Calculated properties

When the (110) facet of tetragonal Ta$_{2}$NbRu$_{3}$ [P4/mmm] (6.4 Å film) is calculated with r²SCAN, the work function Φ is 4.55 eV.

When the (11-20) surface of AgCuAl4 [P3m1] (8.5 Å film) is calculated with MVS, the work function Φ is 4.03 eV.

We ran r²SCAN on the (100) facet of monoclinic LaAu$_{6}$ [C2/c] (7.7 Å film) and found that its work function Φ is 4.63 eV.

We ran optB88-vdW on the (100) surface of SrRhGa [P4/nmm] (4.4 Å film) (remark: doubtful) and found that its work function Φ is 2.68 eV.

When the (100) facet of tetragonal SrRh$_{2}$Al$_{2}$ [P4/nmm] (6.5 Å film) is calculated with GGA-PBEsol, the work function Φ is 3.80 eV.

When the (110) facet of tetragonal VPt [P4/mmm] (13.2 Å film) is calculated with r2SCAN+SOC, the work function Φ is 4.75 eV.

We ran MS-B86bl on the (100) facet of tetragonal YRhPO [P4/nmm] (7.8 Å film) and found that its work function Φ is 3.86 eV.

When the (001) facet of orthorhombic Y$_{2}$Ge$_{3}$ [Immm] (4.2 Å film) is calculated with optB88-vdW, the work function Φ is 1.78 eV.